amorphous HfO2 with 6.7 OH per nm², surface Hf atom (bonded to 6 O, and to Cl of the adsorbate; 3.3 Å below the adsorbate-free surface's top heavy atom) beside intact adsorbed SiMe3Cl, coverage 0.84 per nm²
functional: PBEsol ΔSCF on r2SCAN+rVV10 geometries
remark: its lab check passed, but had no case like this; one small patch, and a learned potential made the glass; less sure for a transition metal in a compound
ΔEB(Hf 4f7/2) relative to the substrate line: 0.24 eV